With HISS, we obtain for the Si-Au pair (Si_i–Au_Si) in Si-I (total spin moment of 0 μB in the +1 charge state and 1 μB in the 0 charge state) (remark: it has rearranged away from the named sites; one charge is never the lowest (negative U); from an extrapolated curve; such values missed their lab check) a ΔE_rel at q = 0, initial geometry q = +1 of 0.16 eV.

Calculations on the reaction Ru(dmpd)2* → Ru(CH3C(CH2)CHC(CH2)CH2)(dmpd)* + H* on Ru(10-15) precovered with 1.2 dmpd per nm² (1.69 nm² cell, dmpd: 2,4-dimethylpentadienyl) with harmonic transition-state theory on RPBE//rev-vdW-DF2 (remark: an adsorbed state may be short-lived; may be too fast, as any rise to the separated fragments isn't counted; the reactant is unbound in this method, so this means little) yield a log10 k_fwd (s⁻¹) at 200 °C of 9.3, a log10 k_fwd (s⁻¹) at 300 °C of 9.8 and a log10 k_fwd (s⁻¹) at 400 °C of 10.3.

With LAK on r2SCAN geometries, we obtain for an O atom (bonded to 4 In; 2.87 Å from the defect) at an O vacancy with one H 2.5 Å away (charge -1; as H on metal; the missing O was bonded to 2 In and 1 Ga; the metals nearest to the vacant site are In at 1.4 Å, Ga at 1.6 Å, In at 2.2 Å, In at 3.2 Å and In at 3.5 Å) in amorphous In-Ga-Zn oxide (In:Ga:Zn = 10:1:1) (remark: such values missed their lab check; a learned potential made the glass; metals trap two of the electrons, and in HSE06 such forms are almost never as stable as charge +1) a ¹⁷O quadrupole coupling constant (C_Q) of 2.60 MHz.

With r2SCAN-D4//rev-vdW-DF2, we obtain for solid Hf(C9H20N3)2Cl2 (C9H20N3 has SMILES CCN=C([N-]C(C)(C)C)N(C)C) (P21/c molecular crystal, 4 f.u. per primitive unit cell, hypothetical packing using the Zr analogue as template, disorder reduced to one ordered configuration) (remark: the same calculation in rev-vdW-DF2 missed its lab check on differences between like compounds) a sublimation energy excluding zero-point and thermal contributions of 143.8 kJ mol⁻¹, an enthalpy of sublimation at 298 K, estimated as the static sublimation energy minus 2RT of 138.8 kJ mol⁻¹ and a static sublimation energy (D4 dispersion term only) of 86.1 kJ mol⁻¹.

Calculations on a Si dangling bond (backed by two Si and one Ge, a centre of the Pb family) near the interface of SiO2 on Si0.75Ge0.25(001) pseudomorphic to Si (0.9 Å into the Si0.75Ge0.25 from interface 1, total charge 0, reaction: Si-H + H2S → Si-SH + H2) with HISS + transition-state theory with a kT/h prefactor (remark: one path at one site in one model; the products have a lower arrangement; not checked against measurements) yield a log10(k_reverse [s⁻¹]) at 125 °C, incl. ZPE of -2.9 and a log10(k_reverse [s⁻¹]) at 400 °C, incl. ZPE of 3.8.

With HSE06-D3(BJ)//r2SCAN+rVV10, we obtain for the ligand transfer F* + BCl3 → Cl* + BFCl2, which hands Cl to a top Sn atom (originally bonded to 6 F; already with 2 Cl in place of as many F) on SnF4(001) surface (1.65 nm² supercell) (remark: not checked against measurements; includes a rearrangement after desorption; the product has a lower form) an E_des(product) of -0.23 eV.

With r2SCAN+rVV10, we obtain for HfO2 + 6.25 at.% Sc (cation basis), orthorhombic Pbca, antipolar, with 1.56% of O sites empty to balance the dopant charge (lattice-matched to the polar phase's (001) plane under 0% biaxial strain, own minimum-energy orientation, cation disorder from a single Hf30Sc2O63 SQS) an effective coordination number of Sc of 6.3, an average bond distance of Sc to its bonded neighbors of 2.143 angstrom, an effective coordination number of Hf of 6.8, an average bond distance of Hf to its bonded neighbors of 2.133 angstrom, an effective coordination number of O of 3.5 and an average bond distance of O to its bonded neighbors of 2.132 angstrom.

Calculations on the vacancy-C pair (V_Lu–C_i) in cubic LuAl2 [Fd-3m] with DFT (r2SCAN) (remark: not checked against measurements; a host atom left its site as it relaxed) yield a ΔE_f relative to the most stable C site (Al-rich limit set by E_f = 0 for a native defect) of 0.43 eV, a ΔE_f relative to the most stable C site (Lu-rich limit set by E_f = 0 for a native defect) of 2.75 eV and a relative formation energy of C (most stable site = 0) at chemical potentials midway between the two limits of 1.59 eV.

With r2SCAN+rVV10, we obtain for the reaction O-AlMe(OiPr)* + N2H4 → O-Al(OiPr)(NHNH2)* + CH4 (co-reactant's ligand exchange; following O-H* + AlMe2(OiPr) → O-AlMe(OiPr)* + CH4; the grafted Al is bonded to one O and one OH of the surface) on α-cristobalite SiO2(101) at a hydroxyl coverage of 4.9 nm⁻² (one OH per silanol Si) (cell area 1.63 nm²) a highest occupied level of the slab relative to the vacuum level before the reaction of -6.75 eV, a pre-reaction slab LUMO (vs. vacuum) of -1.47 eV and a Δμ_⊥ per cell (TS minus unreacted surface, positive toward vacuum) of 0.71 e Å.

With DFT (r2SCAN), we obtain for Y on Mo's site in MoC [P-6m2] (rich limits set by the pure elements or spontaneous vacancies, ignoring other compounds) (remark: not checked against measurements) a solution energy of Y under Mo-rich conditions, relative to bulk Y of 3.40 eV and a solution energy of Y under C-rich conditions, relative to bulk Y of 2.97 eV.

With HSE06+rVV10 on r2SCAN+rVV10 geometries, we obtain for Mo single atom + V_Te(top) in free-standing 1H-MoTe2 monolayer (remark: not checked against measurements; assumes that the spin changes freely; leaving the opening costs more) a through-layer migration barrier for an atom landing on the upper face, relative to its landing site of 2.17 eV and a through-sheet diffusion barrier from below, starting at the landing site of 2.17 eV.

Calculations on an Ag adatom on Ir(100) with r2SCAN+rVV10 (remark: this method missed its lab check on metal adatoms) yield an adsorption energy referenced to the isolated gas-phase atom (negative if bound) of -3.563 eV.

With hybrid DFT (HSE06), we obtain for an O vacancy with 2 N in place of 2 O beside it near the interface of amorphous Al2O3 on bixbyite In2O3(001) (0.0 Å into the bixbyite In2O3 from interface 1) (remark: one site in one model; involves a charge at which two N have bonded as N2 or its anion; this method missed its lab check) an isotropic 115In hyperfine splitting constant of the atom bearing the most spin density, in the +5 charge state of 4970.8 MHz.

Calculations on a 6-layer stack of BN in Ab Bc Ca Bc Ca Bc stacking (atomic planes listed from the bottom, A/B/C for anions and a/b/c for cations) with HSE06 on r2SCAN+rVV10 geometries (remark: not checked against measurements) yield a contribution of layer 6 from the bottom to the valence band maximum of 0.00 %, a CB edge position (M point) vs. top vacuum level of -0.997 eV, a layer-projected weight of the conduction band minimum (CBM) on layer 1 from the bottom of 6 %, a layer-projected weight of the conduction band minimum (CBM) on layer 2 from the bottom of 18 %, a layer-projected weight of the conduction band minimum (CBM) on layer 3 from the bottom of 44 % and a layer-projected weight of the conduction band minimum (CBM) on layer 4 from the bottom of 20 %.

Calculations on an ordered monolayer of the amine C6H7N (R-NH2 → RNH2*, R = phenyl) on bare Cu(110) with BEEF-vdW on rev-vdW-DF2 geometries (remark: not checked against measurements; a thicker slab binds a little more weakly; a small difference, which magnifies errors) yield an energy change per molecule added on taking the packing density from 3.19 to 3.72 per nm² (negative if energy is released) of -0.5 eV and an energy change per molecule added on taking the packing density from 3.72 to 4.46 per nm² (negative if energy is released) of 0.0 eV.

With DFT-PBEsol, we obtain for the step running along the [-111] direction on the (211) facet of cubic W [Im-3m] (unreconstructed monolayer-high step modeled by a (312) vicinal slab with 6.7 Å terraces, at the W site having 8 neighbors within a radius of 3.28 Å) an outward displacement from the bulk position normal to the vicinal surface of -0.18 angstrom, an average bond length change relative to bulk of -2.6 % and an ε_d − E_F (occupied states only) of -2.21 eV.

With LAK on r2SCAN geometries, we obtain for an O atom (bonded to 2 In and 2 Zn at 1.97 to 2.33 Å) in amorphous InGaZnO_x (In/Ga/Zn molar ratio 5/1/6) (non-defective cell, melt-quench realization 5) (remark: such values missed their lab check; a learned potential made the glass; the sign means little, as η is near 1) a ¹⁷O quadrupole coupling constant (C_Q) of -2.77 MHz.

With hybrid DFT (HSE06), we obtain for V_Si near the interface of SiO2 on strain-relaxed Si0.5Ge0.5(001) (1.8 Å into the Si0.5Ge0.5 from interface 2, at a site bonded to 1 Ge + 1 O + 2 Si) (remark: one site in one model; the defect moves or rebonds away from this site) a total spin moment in charge state +2 of 0.00 μ_B and a min. O-Si distance across vacancy (charge state +2) of 1.67 angstrom.

With r2SCAN+rVV10, we obtain for a bilayer of HfSSe (S-Hf-Se from the bottom) on HfSe2 in AbC BcA stacking (sites lettered from the bottom, anions in capitals, strained to a common lattice) (remark: not checked against measurements) a calculated band gap E_g of 0.73 eV.

With hybrid DFT (HSE06), we obtain for the vacancy-Si pair (V_Ga–Si_Ga) in zincblende GaP [F-43m] (charge 0, spin 1, about Cs symmetry, nucleus: P with 3 Ga at 2.35 Å, with the most spin, mean of 2 alike) a spin density integrated over the atom's Voronoi cell of 0.609 electrons, a s contribution to the site's PAW-sphere spin magnetisation of 0.028 electrons, a p-orbital spin population in the atom's PAW sphere of 0.322 electrons and an atomic d spin population ρ_d (PAW sphere) of -0.001 electrons.

With rev-vdW-DF2, we obtain for the reaction Co(iPr-amd)2* + O* → Co(iPr-amd)* + CH3CH(CH3)NC(CH3)(O)NCH(CH3)CH3* on Co(0001) (iPr-amd: N,N'-diisopropylacetamidinate) (remark: this method missed its lab check; close to its periodic image, so may depend on the cell's size; the barrier may be too low, as DFT didn't follow the whole path; the barrier may be far too high, as the path may not begin at the reactant's lowest pose; only an estimate, as no saddle converged) an E_act vs. separately adsorbed reactants of 2.36 eV.

Calculations on a surface Hf atom (bonded to 6 O, and to O of the adsorbate; 1.2 Å below the adsorbate-free surface's top heavy atom) beside intact adsorbed RuO4 on bare monoclinic HfO2(001) (coverage 0.95 per nm²) with r2SCAN+rVV10 (remark: the surface is metastable, as it has a lower form; a bond of the surface opens) yield a shortest Hf-O bond distance of 1.98 angstrom, a longest Hf-O bond distance of 2.31 angstrom and a surface–adsorbate Hf–O bond length of 2.14 angstrom.

Calculations on an extra N atom in amorphous Ti35Si22N43 (mean over cells, without zero-point energy) with DFT (r2SCAN) (remark: not checked against measurements; a most stable site has a host atom moved to another place, and a lower one may have been missed; a learned potential made the glass) yield an energy of solution per solute atom at the most favorable site with respect to gas-phase N2 of -2.07 eV.

With harmonic transition-state theory on optB88-vdW//rev-vdW-DF2, we obtain for the reaction Cu(acac)2* + H* → Cu(acac)* + Hacac* on Al-terminated θ-CuAl2(001) precovered with 16.4 H per nm² (1.83 nm² cell, Hacac: acetylacetone (enol), acac: acetylacetonate) (remark: the same calculation in rev-vdW-DF2 missed its lab check on clean surfaces' barriers; the surface itself rearranges; the layer rearranges into a higher form than its reference, and a lower one may exist; may include a further rebuilding of the surface; only an estimate, as no saddle converged; may be too fast, as any rise to the separated fragments isn't counted; further bonds break past the saddle) a log10(k_f/s⁻¹) at 200 °C, per site at unit coverages of -7.5, a log10(k_f/s⁻¹) at 300 °C, per site at unit coverages of -3.8 and a log10(k_f/s⁻¹) at 400 °C, per site at unit coverages of -1.2.

Calculations on an In atom (bonded to 4 O and 1 H; to 5 O without the defect; 2.02 Å from the defect) at an O vacancy holding one H (charge -1; as H on metal; the missing O was bonded to 3 In; nearest metals In at 2.0 Å, In at 2.1 Å, In at 2.3 Å, In at 3.1 Å and In at 3.3 Å) in amorphous InGaZnO_x (In/Ga/Zn molar ratio 4/1/1) with HSE06 on r2SCAN geometries (remark: such values missed their lab check, which had only other elements; a learned potential made the glass; metals trap two of the electrons, and in HSE06 such forms are almost never as stable as charge +1; includes a lasting rearrangement of the glass) yield a nuclear quadrupole interaction constant C_Q(¹¹⁵In) of 312 MHz.

With rev-vdW-DF2, we obtain for *HCOOH → *HCOO + *H on CH2CHCH2*-precovered Mo(321), 2.7 CH2CHCH2* nm⁻² (supercell area of 1.11 nm²) (remark: not checked against measurements) a reaction energy relative to isolated adsorbed species, without coadsorbate interactions of -1.31 eV.

Calculations on the reaction Ta(N(CH3)2)5(NH3)* → Ta(N(CH3)2)4(NH3)* + N(CH3)2* on N-terminated ε-TaN(10-11) with rev-vdW-DF2 (remark: this method missed its lab check) yield an activation energy from the adsorbed reactant of 0.00 eV.

With optB88-vdW//rev-vdW-DF2, we obtain for the reaction Ru(tmm)(CO)3* → Ru(tmm)(CO)2* + CO* on Al-terminated RuAl(100) precovered with 1.9 tmm per nm² (1.61 nm² cell, tmm: trimethylenemethane) (remark: the same calculation in rev-vdW-DF2 missed its lab check on clean surfaces' barriers; it binds differently on the clean surface) a difference in gas-referenced transition-state energy between the covered and clean surfaces (covered − clean) of -0.13 eV.

With a mean-field microkinetic model on optB88-vdW//rev-vdW-DF2 (worse than guessing on published processes), we obtain for thermal ALD of CuAl on Al/Cu-terminated η2-CuAl(001) (axes b < c < a) from Cu(dmap)2, then Al(CH3CH(CH2)CH3)3 (doses: 10 Pa for 2 s then 100 Pa for 10 s, with 5 s purges, dmap: 1-dimethylamino-2-propoxide) (remark: this model missed its lab check; growth from the precursor alone may be false; the precursor already loosens a ligand as it lands; the model has no sink for the precursor's carbon, so any that stays limits growth; saturation is unsure, as dense layers rebuild the surface; unlimited, CVD-like growth from an endless supply of gas, off the film's composition, with solid C favoured; the co-reactant alone keeps depositing its own metal) a net Al GPC at 400 °C of 39000 atoms/nm² and a net Cu GPC at 400 °C of 710 atoms/nm².

Calculations on an O atom (bonded to 3 In and 1 Ga; 3.00 Å from the defect) at interstitial H (charge -1; as a hydroxyl; nearest metals In at 2.3 Å, In at 2.4 Å, In at 2.7 Å, In at 2.9 Å and In at 2.9 Å) in In-Ga-O in the amorphous phase (In:Ga at. ratio 3:1) with DFT (r2SCAN) (remark: not checked against measurements; a learned potential made the glass; metals trap two of the electrons, and in HSE06 such forms are almost never as stable as charge +1; without the cell's charged background, about 0.2 eV higher per unit of positive charge; with the core hole its sign may differ) yield an O 1s XPS binding energy shift (initial-state approximation) referenced to the mean of all O sites in the defect-free film of 0.00 eV and an initial-state contribution to the O 1s binding energy shift, referenced to the same atom with no defect present of -0.02 eV.

With RPBE, we obtain for a lone Ti atom adsorbed on Ag(111) with both in-plane lattice constants expanded by 3% (remark: the same calculation in r2SCAN+rVV10 missed its lab check on metal adatoms) an adsorption energy referenced to the isolated gas-phase atom (negative if bound) of -2.173 eV.

Calculations on a •N≡Ga2Al dangling bond with an added H, near the interface of Si3N4 on polar-face Al0.25Ga0.75N (d = 1.1 Å into Al0.25Ga0.75N, interface 2: N-polar Al0.25Ga0.75N(000-1)/Si3N4) with hybrid DFT (HSE06) (remark: one site in one model; a lower structure may be missing; not checked against measurements) yield a H binding energy, E_F at the valence band top of Al0.25Ga0.75N, reference interstitial H 5.8 Å into Al0.25Ga0.75N, positive when bound of 0.85 eV, a binding energy of H (positive for bound) referenced to the H interstitial 5.8 Å deep in Al0.25Ga0.75N, E_F at midgap of Al0.25Ga0.75N of 2.43 eV and a binding energy (positive if bound) relative to interstitial H 5.8 Å into the Al0.25Ga0.75N, Fermi level at the CBM of Al0.25Ga0.75N of 1.50 eV.